DFT results

compound; space group; system; functional; result
Np2H2TeS; P-3m1; 237Np Mössbauer spectrum; r²SCAN; isomer shift against NpAl2 (Np) 27 mm/s
CaIrO6Si; P-31c; -; r²SCAN; mean electron mass 2.90 electron masses
CuPd2Sn; P4/mmm; -; r²SCAN; "quadrupole coupling size (Cu) 26.0 MHz; highest NQR line (Cu) 13.0 MHz; field gradient Vzz (Sn) -4.17 ×10²¹ V/m²; field gradient's asymmetry (Sn) 0.00"
C8H12FeKN8; C2/c; -; r2SCAN+rVV10; "shear modulus 8.7 GPa; Young's modulus 21.8 GPa; Poisson ratio 0.25; density 1.58 g/cm³; hydrostatic bulk modulus 13.5 GPa; universal anisotropy index 0.60"
K2O12Pu3Tl; R-3m; -; r²SCAN; magnetisation 0.037 T
GaIr2Y5; I4/mcm; -; r²SCAN; energy of formation -0.7 eV per atom
AlBi3Se6; Cmc2_1; -; r²SCAN; r2SCAN gap without the coupling 1.22 eV
LaGe3; P63/mmc; -; r²SCAN; "colour CIELAB (L*) 84; colour CIELAB (a*) -1; colour CIELAB (b*) 4; colour CIELAB (C*) 4"